luzonite Ga<sub>0.75</sub>Al<sub>0.25</sub>As (space group P-43m), Fe<sub>i</sub>, chemically ordered alloy, elemental reservoirs (Δμ<sub>i</sub> = 0 for all species) / rev-vdW-DF2 with HSE06 band edges (remark: a lower state may be missing; not checked against measurements) / formation energy with Fermi level in mid gap: 2.54 eV / most stable charge with Fermi level in mid gap: 1 e
Nb at the coincidence interface of Cu(111) with Ta-terminated WC-type TaN(0001), most stable site, one solute atom per 0.66 nm², matched at 4:3 surface cells, rotated by 30°, TaN strained by -0.6% and -0.6% / r2SCAN (remark: an idealized interface, with no sites tried inside the TaN) / shortest Nb-Cu distance from the solute: 2.49 Å / shortest Nb-Ta distance from the solute: 2.59 Å / Bader charge of the Nb solute: 0.85 e / Hirshfeld magnetic moment of the Nb solute: 0.00 μB / Voronoi volume of the Nb solute: 13.7 Å³
amorphous indium zinc oxide with an atomic In:Zn ratio of 1:5, O atom (bonded to 1 In and 3 Zn; 3.96 Å from the defect) at interstitial H (charge +1; as a hydroxyl; nearest metals Zn at 2.4 Å, Zn at 2.4 Å, Zn at 2.6 Å, Zn at 2.6 Å and In at 2.7 Å) / r2SCAN (remark: not checked against measurements; a learned potential made the glass; without the cell's charged background, about 0.2 eV higher per unit of positive charge; with the core hole its sign may differ) / initial-state O 1s binding-energy shift (relative to its element's mean in the defect-free film): 0.28 eV / initial-state O 1s binding-energy shift (relative to the same atom without the defect): 0.19 eV
non-crystalline Si<sub>3</sub>N<sub>4</sub> with 4.3 F and 4.3 NH terminations per nm², O atom (in O2; bonded to O, and to Si of the surface) of reacted O2 (split into O (on N) and O (on Si)), coverage = 0.86/nm2 / r2SCAN ΔSCF on r2SCAN+rVV10 geometries (remark: not checked against measurements; one small patch, and a learned potential made the glass; the surface is metastable, as it has a lower form; other products may be lower; less sure, as electrons probably drifted into a level that the hole pulls down) / core-level O 1s binding-energy shift (relative to O bonded to 2 H in gaseous H2O): -3.68 eV / final-state (screening) part of the O 1s shift (relative to O bonded to 2 H in gaseous H2O): -4.28 eV
2H-molybdenum diselenide, Sc<sub>Mo</sub> / G₀W₀@r2SCAN + r2SCAN+rVV10 relaxation energies (remark: less sure for a partly filled d or f shell; a charge may not be stable; not converged with the cell's size; not checked against measurements) / transition level above valence band (-2/-3): 1.37 eV
cubic molybdenum (space group Im-3m), substitutional-interstitial Al-B pair (Al on the Mo site), supercell, N<sub>sites</sub> = 108 / r2SCAN (remark: not checked against measurements; too high if a lone guest has a lower form; the interaction reaches far, so further shells and periodic images may matter; only an order of magnitude, with no vibrational entropy) / log10 of the equilibrium pairing constant (the pairs' concentration over the product of the lone atoms', all per host atom, in dilute solution at 100 °C): 5.5 / log10 of the equilibrium pairing constant (the pairs' concentration over the product of the lone atoms', all per host atom, in dilute solution at 400 °C): 3.3
bare amorphous InGaZnO<sub>4</sub>, band of the symmetric Zn-O stretch of O bonded to Al and three Zn (mixed with the motion of the slab's own bonds; one mode per cell) at the reacting site before the step AlMe2* → AlMe* + Me* (earlier: AlMe3 monomer dissociates at its bond to Me), in-plane cell area of 1.2 nm² / r2SCAN+rVV10 (remark: such values missed their lab check in r2SCAN+rVV10; one small patch, and a learned potential made the glass; less sure, as it couples to atoms that were held) / harmonic wavenumber: 515 cm-1
rutile GeO2 (space group P42/mnm), Mo migration by the interstitial mechanism, path: the lowest for long-range travel along one line, charge +2 / PBEsol (remark: a rival form or path lies close; the supercell may bias an open shell's anisotropy; not checked against measurements) / lowest principal value of the saddle's elastic dipole less the ground state's orientation average (positive if it expands the crystal): -23.4 eV / middle principal value of the saddle's elastic dipole less the ground state's orientation average (positive if it expands the crystal): -8.1 eV / highest principal value of the saddle's elastic dipole less the ground state's orientation average (positive if it expands the crystal): 4.5 eV
Si(111)-F surface with 5.2 nm⁻² of additional adsorbed F on top of one F per top Si atom, reaction 1/2 F2(g) → F(surface), surface area of 1.15 nm² per cell / RPBE//r2SCAN+rVV10 (remark: r2SCAN+rVV10 missed its lab check on metals; a rebuilt layer, which a real surface needn't reach) / mean reaction energy (from zero up to this coverage): -3.43 eV / mean reaction energy (from 3.5 per nm² up to this coverage): -3.52 eV
bimolecular oxidative-addition reaction between Ru(CO)<sub>4</sub>(g) and HF(g) producing RuHF(CO)<sub>4</sub>(g) / transition-state theory with Eckart tunneling on ωB97M-V//ωB97X-D3(BJ) (remark: this method missed its lab check on rates; may be far slower at low pressure) / log10 of the rate constant in cm³ molecule⁻¹ s⁻¹ (100 °C, high-pressure limit): -20.9 / log10 of the rate constant in cm³ molecule⁻¹ s⁻¹ (200 °C, high-pressure limit): -19.3 / log10 of the rate constant in cm³ molecule⁻¹ s⁻¹ (300 °C, high-pressure limit): -18.2 / log10 of the rate constant in cm³ molecule⁻¹ s⁻¹ (400 °C, high-pressure limit): -17.4
h-boron nitride (space group P6<sub>3</sub>/mmc), Be<sub>B</sub>-C<sub>B</sub> pair, at the measured lattice, charge -1, spin 1/2, about Cs symmetry, nucleus: N with 1 C at 1.42 Å and 2 B at 1.44 to 1.48 Å, 1.42 Å from the atom with the most spin / HSE06 / principal ¹⁴N hyperfine value (smallest in size): -6.91 MHz / principal ¹⁴N hyperfine value (middle in size): -8.47 MHz / principal ¹⁴N hyperfine value (largest in size): -8.68 MHz / core-polarization part of the isotropic ¹⁴N hyperfine coupling: 0.76 MHz
an isolated pair of neutral Ta and Hg atoms, lowest electronic state found, relative to the separate atoms / scalar-relativistic MP2 (remark: not checked against measurements; lacks spin-orbit coupling, which matters here; less sure, as one determinant describes the pair poorly) / interaction energy (2 Å apart): 4.491 eV
vacancy-compensated Ba-doped Pca2₁ HfO<sub>2</sub>, Ba on 6.25% of cation sites and vacancies on 3.12% of O sites, Hf<sub>30</sub>Ba<sub>2</sub>O<sub>62</sub> SQS supercell, one configuration, matched to the polar phase's (001) plane at 0% biaxial strain, own lowest-energy orientation / LDA (remark: not checked against measurements) / shortest edge of the pseudocubic cell: 4.973 Å / middle edge of the pseudocubic cell: 5.054 Å / longest edge of the pseudocubic cell: 5.226 Å
interstitial O atom close to the interface of amorphous HfO<sub>2</sub> with single-layer WS<sub>2</sub>, 0.1 Å into the monolayer WS2 from interface 1, bonded to 1 S at charge 0, bonded to 1 H + 1 Hf at charge -2 / HSE06+D3(BJ) (remark: one site in one model; a metastable level; the defect moves or rebonds away from this site; its depth differs with its charge; this method missed its lab check; includes rebonding) / vertical level above valence band of monolayer WS2 (charge -1 to -2): 2.40 eV / relaxation energy after the vertical transition (charge -1 to -2): 2.31 eV / mass-weighted displacement ΔQ between the charge states (-1/-2): 13.6 amu^½ Å
amorphous Al<sub>2</sub>O<sub>3</sub>/monolayer WSe<sub>2</sub> stack, Al atom (bonded to 5 O at 1.83 to 1.99 Å; 1.8 Å from the defect's centre; 2.2 Å into the amorphous Al2O3 from the interface) at an O dangling bond (backed by one Al) (charge -1; 1.4 Å into the amorphous Al2O3 from the interface) in a stack / HSE06 ΔSCF on HSE06+D3(BJ) geometries (remark: atoms' shifts narrowly missed their lab check; one small model of the interface; includes a wider rearrangement of the stack; a bond of the stack has broken; the frozen core made Al's shifts 12% off in test molecules) / core-level Al 2p binding-energy shift (relative to the mean line inside the amorphous Al2O3 without the defect): -0.04 eV
SiO<sub>2</sub>(101) (α-cristobalite, 4.9 single silanols/nm²), reaction O-Al(acac)2* + H2O + H2O → O-Al(OH)(acac)* + Hacac + H2O (co-reactant's ligand exchange; following O-H* + Al(acac)3 → O-Al(acac)2* + Hacac; the grafted Al is bonded to one O of the surface), in-plane supercell area of 1.63 nm² / r2SCAN+rVV10 (remark: this method missed its lab check on barriers; no saddle was found) / activation barrier (from the adsorbed state): 2.01 eV / overall barrier (largest rise from any state to a later one, desorption included): 2.01 eV